Formula, Case, Method, Remark, XPS chemical shift ΔE_b of the In 3d level relative to its mean in the defect-free film [eV]
amorphous-phase In2O3, "In atom (with a share of the trapped electrons; neighbours O at 2.16, 2.16, 2.26, 2.37 and 2.58 Å; nearest metal In at 2.86 Å; 3.84 Å from the defect) at interstitial H (charge -1; as a hydroxyl; nearest metals In at 2.4 Å, In at 2.5 Å, In at 2.7 Å, In at 2.9 Å and In at 2.9 Å)", r2SCAN ΔSCF, "not checked against measurements; a learned potential made the glass; it may ionize in a larger cell; metals trap two of the electrons, and in HSE06 such forms are almost never as stable as charge +1; includes a lasting rearrangement of the glass; without the cell's charged background, about 0.2 eV higher per unit of positive charge", -0.38
amorphous In-Zn mixed oxide with a molar In-to-Zn ratio of 2:1, "In atom (with a share of the trapped electrons; neighbours O at 2.09, 2.12 and 2.16 Å; nearest metal Zn at 3.31 Å; 3.99 Å from the defect) at interstitial H (charge -1; as a hydroxyl; nearest metals Zn at 2.1 Å, Zn at 2.4 Å, In at 2.7 Å, In at 2.8 Å and In at 2.9 Å)", r2SCAN ΔSCF, "not checked against measurements; a learned potential made the glass; it may ionize in a larger cell; metals trap two of the electrons, and in HSE06 such forms are almost never as stable as charge +1; without the cell's charged background, about 0.2 eV higher per unit of positive charge", -1.08